{"compound": "MgNb2O6", "space_group": "P-421m", "method": "optB88-vdW", "remark": "doubtful: it includes the strain energy of another functional's geometry", "configurational energy (P42/mnm ordering taken as zero) [meV per atom]": 3.621}